Simulation summary

Compound & Space group & Case & Functional & Remark & Result \\
\hline
MoZnF$_6$ & R$\bar{3}$ & (11$\bar{2}$0)-oriented surface, 5.2 Å slab & r2SCAN+rVV10 & - & ionization potential (IP) 6.4 eV \\
La3Au4Sn2 & C2/m & (010) surface, 7.0 Å film & PBEsol & - & work function φ 3.8 eV \\
Al$_8$Mn$_4$La & C2/m & Ge$_{\mathrm{Al}}$ (10-fold site), 1 out of 16 & HSE06 & not the ground state; doubtful & substitution energy E$_{sub}$ 0.3 eV \\
Ti3VCN3 & R3m & - & HSE06 & doubtful: it includes the strain energy of another functional's geometry & formation enthalpy -1.5 eV atom⁻¹ \\
Ba$_2$CdAsBi & Cmc2$_1$ & (100)-oriented surface, 4.7 Å slab & PBEsol & - & computed band-gap energy 0.6 eV \\
ZrAuIn & F-43m & Cd substituting for In, 1 in 8 & RS-DDH & - & computed energy gap between occupied and unoccupied states 0.000 eV \\
CdHg4Se3STe & C2221 & - & r2SCAN & - & formation enthalpy -0.3 eV atom⁻¹ \\
germanium(II) iodide (GeI$_2$) & P6$_3$mc & isolated sheet, 4L & HSE06 & - & average electron effective mass 0.22 m_e \\
InBi$_2$O$_4$F & C2/m & - & PBEsol & - & m$_h$* (harmonic average over directions) 1.277 m_e; arithmetic mean of the Voigt and Reuss shear moduli 27.40 GPa; aggregate Young's modulus Y (VRH) 75.53 GPa; Poisson's ratio (Voigt–Reuss–Hill average) 0.378; longitudinal wave velocity of the polycrystalline aggregate 3.902 km s⁻¹ \\
AuPdSc$_2$ & P4/mmm & Lu$_{\mathrm{Sc}}$, 1 out of 16 & PBEsol & - & density of electronic states g(E) within roughly 0.4 eV on either side of the Fermi level 0.772 states/eV per atom \\
In$_4$HgP$_4$S & R3m & As$_{\mathrm{S}}$, 1 out of 4 & r2SCAN & - & lattice constant a 4.173 Å; lattice parameter c 51.54 Å; mean distance between the dopant and its 4 nearest neighbours 2.590 Å; volumetric strain based on volume per atom 0.382 % \\
Au$_2$U & P6/mmm & (10$\bar{1}$0)-oriented surface, 8.3 Å slab & PBEsol & not the ground state & average nearest-neighbor distance 2.824 Å; slab thickness d between the centres of the outermost atoms 6.935 Å; minimum distance between any two atoms 2.746 Å \\